DFT results

compound  space group  case  functional  remark  result
gaseous P(tBu)Cl2  -  name: (tert-butyl)dichlorophosphine  ωB97M-V//ωB97X-D3(BJ)  -  P 3p AO contribution to the ionized MO (vertical ionization) 40 %; Cl 3p AO contribution to the ionized MO (vertical ionization) 29 %; C 2p AO contribution to the ionized MO (vertical ionization) 16 %; P 3s AO contribution to the ionized MO (vertical ionization) 10 %; rms radius of the orbital vacated by ionization without geometry relaxation 1.9 Å
clean m-ZrO2(-111)  -  reaction Zr(OCH3)* + CH3OH(g) → Zr(OCH3)2* + H* (on O) at a top Zr atom (originally bonded to 6 O), A = 1.33 nm² per surface cell  ωB97M-V//r2SCAN+rVV10  not checked against measurements  ligand-uptake reaction energy -1.59 eV
aqueous complexation of [Hf(OH)2(H2O)6]²⁺ by C2H2O4 yielding [Hf(C2O4)(H2O)6]²⁺ + 2 H2O  -  ligand, in any protonation state: oxalate  DLPNO-CCSD(T)/CBS//B3LYP-D4 plus ωB97M-V/SMD solvation with no outer waters  not checked against measurements, and ωB97M-V/SMD's mean absolute error on binding constants is 8.1 log units  log K value for the reaction at 25 °C 13.4
gas-phase electron-impact dissociative ionization e + ICN → CN⁺ + I + 2e  -  parent molecule: cyanogen iodide  CCSD(T)//ωB97X-D3(BJ)  -  0 K thermochemical limit for the reaction 17.25 eV
elementary step CH3N(CH3)CH2CN(CH2)CH3* + * → CH3N(CH2)CCH2* + N(CH3)2* on Si-terminated NiSi2(111)  -  -  harmonic transition-state theory on optB88-vdW//rev-vdW-DF2  the same calculation in rev-vdW-DF2 missed its lab check on barriers  decadic logarithm of the forward rate coefficient in s⁻¹ at 200 °C 9.0; decadic logarithm of the forward rate coefficient in s⁻¹ at 300 °C 9.8; decadic logarithm of the forward rate coefficient in s⁻¹ at 400 °C 10.5; 300 °C reverse rate constant per site at unit coverages, log10(k/s⁻¹) 2.4
reaction Hf(CH3NCH2)(N(CH3)2)* → Hf(N(CH3)2)* + CH3NCH2* on Hf/N-terminated HfN(100)  -  -  harmonic transition-state theory on rev-vdW-DF2  this method missed its lab check on barriers; the program warned about an electronic state; the saddle has no imaginary mode on a rigid slab  decadic logarithm of the forward rate coefficient in s⁻¹ at 200 °C -6.1; decadic logarithm of the forward rate coefficient in s⁻¹ at 300 °C -2.9; decadic logarithm of the forward rate coefficient in s⁻¹ at 400 °C -0.6; 300 °C reverse rate constant per site at unit coverages, log10(k/s⁻¹) 8.8
clean Si0.25Ge0.75(001)-2×1  -  band of the Si-H stretch of SiH bonded to two Ge and Si (one mode per cell) at the reacting site after the step SiH4(g) → SiH3* + H* (at the two atoms of one dimer (bare Si and bare Si)), 2.5 nm² cell  DFT-PBEsol  not checked against measurements; the product may have lower forms  IR band intensity per simulation cell (electric field along the surface normal) 10 km/mol
clean monoclinic ZrO2(-111)  -  ordered monolayer of the amine C8H19N (R-NH2 → RNH2*, R = octyl), areal density 4.51 nm⁻², 2-molecule supercell  BEEF-vdW on rev-vdW-DF2 geometries  this kind of calculation missed its lab check; such changes were mostly too negative  vacuum level shift ΔE_vac on coating, excluding band bending -2.44 eV
gas-phase dissociative electron attachment e⁻ + HCOOMe → CH2OCHO + H⁻  -  parent molecule: methyl formate  PBE0-D3(BJ)//ωB97X-D3(BJ)  not checked against measurements  0 K thermochemical limit for the reaction 3.46 eV
prereaction complex for the ligand exchange MoO2F2(g) + BH3(g) → MoH(O)2F(g) + BH2F(g)  -  multiplicity = 1  ωB97X-D3(BJ)  -  molybdenum–fluorine distance for the bond that the reaction cleaves 1.85 Å; Mayer bond order of the Mo–F bond broken in the reaction 0.87; boron–hydrogen distance for the bond that the reaction cleaves 1.36 Å; Mayer bond order of the B–H bond broken in the reaction 0.47; Mo-H internuclear distance for the bond formed in going from reactants to products 1.85 Å; MBO of the Mo–H bond that forms in the reaction 0.49
Ta  Im-3m, cubic  C in an interstitial position (C_i)  LAK + defect scattering theory  -  dρ_0/dc (c → 0) 5.81 μΩ cm per at.%
zinc blende BP  -  substitutional H impurity at the P site (HP)  DFT-r2SCAN  -  nearest-neighbor H-B distance (charge state +1) 1.23 Å; off-centre displacement of the H atom at charge +1 0.74 Å; nearest-neighbor H-B distance (charge state -1) 1.19 Å; off-centre displacement of the H atom at charge -1 0.85 Å
INT2 for Si–N bond cleavage in Si(CH3)(NH2)2-NHSiH3 (SiCN cluster model) by aqueous HF2⁻  -  3 further explicit waters, etchant at 1 mol/L, associative path; at this point: adduct  ωB97M-V/SMD//B3LYP-D4  -  Wiberg bond index of the Si–N bond to the leaving group 0.55; partial charge on the central Si from IAO population analysis 1.71 e; IAO partial charge of the leaving nitrogen atom -0.99 e; Wiberg bond index of the newly formed Si–F bond 0.46
the aqueous cleavage of the Si-O bond of Si(OH)3-OSiH3 (a cluster model of SiO2) by water (helped by H3PO4)  -  3 further explicit waters, etchant at 1 mol/L, associative path  r2SCAN-D4/SMD//B3LYP-D4  this method missed its lab check; the change with temperature is unreliable  log10 of the per-bond transition state theory rate in s⁻¹ at 80 °C in 1 M etchant 0.1; log10 of the per-bond transition state theory rate in s⁻¹ at 160 °C in 1 M etchant 0.3
aqueous complexation reaction [Fe(H2O)6]³⁺ + C4H4NO2⁻ = [Fe(C4H5NO2)(OH)(H2O)4]²⁺ + H2O  -  ligand, in any protonation state: succinimidate  PBE0-D3(BJ)/SMD//B3LYP-D4 with no outer waters  the same calculation in ωB97M-V/SMD missed its lab check; the method's mean absolute error on like measurements is 8.8 log units  log10 K_assoc at T = 25 °C 19.8
gaseous ReOF⁺  -  quartet, cation of: fluorooxorhenium  B2GP-PLYP-D3(BJ)//ωB97X-D3(BJ)  the doublet is spin-contaminated, so the true gap may differ much  electronic energy of the S = 1/2 state relative to the S = 3/2 state 0.34 eV
gas-phase dissociative electron attachment e⁻ + Mo(CNMe) → Mo + CNMe⁻ (as loosely held pieces)  -  CNMe: methyl isocyanide  B2GP-PLYP-D3(BJ)//ωB97X-D3(BJ)  not checked against measurements; a ground state's spin is unsure; spin-contaminated  0 K thermochemical limit for the reaction 0.80 eV
wurtzite-type GaN with lanthanum substituted on 8.33% of the cation sites  -  (0001) layer under equibiaxial strain of -2%, one Ga44La4N48 special quasi-random cell, domain-wall-free polarity inversion through the h-BN-like layered structure  HSE06 on r2SCAN+rVV10 geometries  not checked against measurements  barrier height for polarization switching 533.6 meV per formula unit
molybdenite (MoS2)  P63/mmc, hexagonal  As in an interstitial position (As_i)  r2SCAN+rVV10  -  nearest-neighbor As-S distance (charge state +2) 2.46 Å; nearest-neighbor As-S distance (charge state +1) 2.46 Å; nearest-neighbor As-S distance (charge state -1) 2.06 Å
SiMe3F adsorbed on amorphous HfO2 with 6.7 OH per nm²  -  molecular adsorption, coverage 0.84 nm⁻²  r2SCAN+rVV10  not checked against measurements; one small patch, and a learned potential made the glass  adsorption energy E_ads (negative = exothermic) -0.89 eV
isolated V atom on substrate-free 1H-MoS2 single layer with two side-by-side through-thickness S divacancies  -  -  r2SCAN+rVV10  not checked against measurements; a trap on the path costs more to leave; assumes that the spin changes freely; leaving the opening costs more  penetration barrier through the sheet from the landing site 1.38 eV
H interstitial in amorphous In-Ga-Zn-O (In:Ga:Zn = 2:2:1)  -  3-site average, 1 Ga and 1 Zn neighboring the hydroxyl O, E_F = E_C, ½H2 reference  DFT-HSE06  a learned potential made the glass; not checked against measurements  formation energy of the defect in the +1 charge state -0.85 eV
gas-phase dissociative electron attachment e⁻ + CoCp → Co + Cp⁻  -  -  r2SCAN-D4//ωB97X-D3(BJ)  not checked against measurements  0 K thermochemical limit for the reaction 1.18 eV
Si  -  substitutional Nb (NbSi), charge state +1, off-center Nb, free-carrier scattering neglected  HSE06 (partly with r2SCAN force constants) + T-matrix and Boltzmann transport  the same calculation in r2SCAN missed its lab check on dopants that give free carriers; from a small supercell, whose images affect the defect strongly  κ_ph (T = 300 K, n_def = 1 × 10¹⁷ cm⁻³) 173 W/m-K; lattice thermal conductivity at 300 K for a defect concentration of 1 × 10¹⁸ cm⁻³ 166 W/m-K; lattice thermal conductivity at 300 K for a defect concentration of 1 × 10¹⁹ cm⁻³ 133 W/m-K; lattice thermal conductivity at 300 K for a defect concentration of 1 × 10²⁰ cm⁻³ 67.9 W/m-K
AlH2(CH3)/θ-CuAl2(001) (Al-terminated)  -  -  detailed balance with unit sticking on RPBE//rev-vdW-DF2  the same calculation in rev-vdW-DF2 missed its lab check on binding energies  log10 k_des (s⁻¹) at 200 °C 2.1; log10 k_des (s⁻¹) at 300 °C 4.7; log10 k_des (s⁻¹) at 400 °C 6.5
surface species Ti(CH3NCH2)(N(CH3)2)Cl2 on mixed-terminated (N/Ti) TiN(100)  -  -  r2SCAN+rVV10//rev-vdW-DF2  the same calculation in rev-vdW-DF2 missed its lab check  ΔE_f (vs. Ti(s), CH4(g), NH3(g), HCl(g), H2(g)) -2.74 eV
hydroxylated alpha-Al2O3 (0001) carrying 15.3 × 10¹⁴ bridging OH/cm²  -  band of the Mo-O stretch of O bonded to two Al and Mo (mixed with the skeletal bend at Al bonded to six O; one mode per cell) at the reacting site after the step O-H* + MoOCl4 → O-MoOCl3* + HCl, A_cell = 1.4 nm²  rev-vdW-DF2  such values missed their lab check in r2SCAN+rVV10; the product may have lower forms; less sure, as it couples to atoms that were held  harm. freq. 725 1/cm
one Ru atom on suspended single-layer 1H-WSe2 with a vacancy cluster of one W plus its six nearest-neighbour Se atoms  -  -  r2SCAN+rVV10  not checked against measurements; the empty opening is metastable; the atom falls into the opening, which then holds it; leaving the opening costs more  penetration barrier through the sheet from the landing site 0.00 eV
single Cu adatom at an Al-substituted B-type step of Cu(111), with every second edge atom replaced by Al  -  -  transition-state theory on r2SCAN+rVV10  this method missed its lab check on barriers; the added element's arrangement is assumed  edge-diffusion jump rate per path along the base of the step at 25 °C 910000 s⁻¹; edge-diffusion jump rate per path along the base of the step at 100 °C 1.8e+07 s⁻¹; edge-diffusion jump rate per path along the base of the step at 250 °C 5.3e+08 s⁻¹; edge-diffusion jump rate per path along the base of the step at 400 °C 3.5e+09 s⁻¹
the gas-phase silylation Zn(C2H5)2 + SiH2Cl2 → Zn(SiHCl2)(C2H5) + C2H6  -  -  ωB97X-D3(BJ)  -  first reactant's reacting Zn–C bond length 1.96 Å; Zn–C Mayer bond order in the first reactant (reacting bond) 0.97; q(Zn) (Hirshfeld, reactant 1) 0.48 e; bond distance d(H–Si) (reactant 2, reacting bond) 1.47 Å; second-reactant Mayer bond order for the H–Si bond that undergoes reaction 0.94
wurtzite AlN with 25% Zn and 25% Ge on the cation sublattice  -  fully relaxed Al24Zn12Ge12N48 supercell, one special quasi-random structure  r2SCAN+rVV10  -  static relative permittivity ε_r normal to c at constant strain 9.23; static dielectric tensor component ε_33 at fixed strain 10.20
GaN  -  As-F pair (As_N–F_i), charge state -1  DFT-r2SCAN  such values missed their lab check  ΔE_B(N 1s) w.r.t. perfect bulk (initial-state approx., 1 atom, 2.0 Å from defect center) -0.78 eV; N 1s binding-energy shift from the defect-free crystal in the initial-state approximation (average of 2 atoms 2.1 Å from the defect center) -0.83 eV; N 1s binding-energy shift from the defect-free crystal in the initial-state approximation (average of 3 atoms 3.8 Å from the defect center) -0.75 eV